DFT results

compound	system	functional	remark	result
InGaZnO4 quenched into the amorphous state at 3 K ps⁻¹	12 non-hydroxyl O atoms (those within 4 Å of the defect) at interstitial H (charge -1; as a hydroxyl; nearest metals Zn at 2.5 Å, Zn at 2.6 Å, Ga at 2.7 Å, Zn at 2.8 Å and Ga at 3.2 Å)	r2SCAN	not checked against measurements; a learned potential made the glass; metals trap two of the electrons, and in HSE06 such forms are almost never as stable as charge +1; includes a lasting rearrangement of the glass; without the cell's charged background, about 0.2 eV higher per unit of positive charge	mean initial-state O 1s binding-energy shift (relative to the same atoms without the defect) -0.06 eV
amorphous SiO2 with 4.1 OH/nm²	reaction O-H* + Mo(NtBu)2(NMe2)2 → O-Mo(NtBu)2(NMe2)* + HNMe2 (Mo(NtBu)2(NMe2)2 = bis(tert-butylimido)bis(dimethylamido)molybdenum) at a full inhibitor layer of acetic acid (bound by AcOH + OH* → C2H3O2* + H2O; 3.4 per nm²), less one molecule per cell,, cell footprint 1.45 nm²	HSE06-D3(BJ)//r2SCAN+rVV10	not checked against measurements; an unconfirmed saddle; one patch of a glass that a learned potential made; the slab has a lower form	transition-state energy (relative to the separated reactants) -0.85 eV; activation barrier (from the adsorbed state) 0.17 eV